Calculated properties

We ran PBEsol on a neutral mercury interstitial in CdHg4Zn3Te8 [Cmm2] (32-atom simulation cell, with respect to the elemental phases) (remark: doubtful) and found that its formation energy is 1.2 eV. When Zr5AlC2 [P-6m2] is calculated with PBEsol, the density of states within about 0.4 eV of the Fermi level is 0.588 states/eV per atom. When a neutral vacant barium site in Ba2Pt6GaGe [R-3m] (30-atom simulation cell, with respect to the elemental phases) is calculated with MACE-MPA-0 (machine-learned potential), the formation energy is 3.9 eV. When a sheet of MgPb2I6 [C2/m] (2 layers) is calculated with HSE06+D3, the calculated band gap is 3.3 eV. When cadmium replacing scandium (site 2 of 2) in Sc3ZrGa12 [P4/mmm] (1 of 6 replaced) is calculated with r²SCAN+SOC (remark: doubtful), the density of states within about 0.4 eV of the Fermi level is 0.344 states/eV per atom. We ran r²SCAN+D3(BJ) on a neutral Br vacancy in NbCl2BrI [Immm] (30-atom cell) and found that its net spin moment of the cell is 3 μB and its largest spin moment on one atom is 0.674 μB. We ran HISS on the (001) face of MgZnSi2O6 [C2/c] (film thickness 9.9 Å) and found that its calculated smallest direct gap is 5.330 eV. We ran r²SCAN+SOC on a neutral vacant scandium site in ScMo5 [Cmmm] (36-atom supercell, Sc-rich conditions) and found that its formation energy is 3.6 eV. When sodium replacing zirconium in CdI2-type ZrTe2 (1 of 9 replaced) is calculated with rVV10, the substitution energy is 2.3 eV. We ran r2SCAN on Sc substituting for Al (site 1 of 2) in YInAl4N6 [Cm] (1 in 12) and found that its lattice constant a is 5.741 Å, its lattice constant b is 10.02 Å, its lattice constant c is 5.168 Å, its mean distance from the doped site to its 4 nearest neighbours is 2.043 Å and its change in volume per atom is 2.013 %. We ran PBEsol on a neutral vacant nickel site in RuPtNi2Si8 [P-1] (36-atom simulation cell, with respect to the elemental phases) and found that its formation energy is 2.7 eV. When the (100) surface of Ba2CdP2 [Cmc21] (4.4 Å film) is calculated with r2SCAN, the mean distance to the nearest neighbour is 2.748 Å, the distance between the film's outermost nuclei is 6.406 Å and the shortest distance between two atoms is 2.536 Å. When RuCo2AlC [P4/mmm] is calculated with PET-OMat-S (machine-learned potential), the shear modulus (Hill average) is 125.9 GPa, the Young's modulus (Hill average) is 318.2 GPa, the elastic constant C11 is 415.5 GPa, the elastic constant C12 is 117.4 GPa, the elastic constant C13 is 113.4 GPa and the elastic constant C33 is 506.9 GPa. We ran PBEsol on Fe5Co [P-3m1] and found that its magnetic moment is 2.2 μB/atom. When selenium replacing nitrogen in gamma′-Co4N (1 of 8 replaced) is calculated with PBEsol, the lattice constant a is 3.708 Å and the change in volume per atom is 3.035 %. When ScPtCu [I4mm] is calculated with PBEsol (remark: without LO-TO splitting), the highest zone-center phonon is 261 cm-1.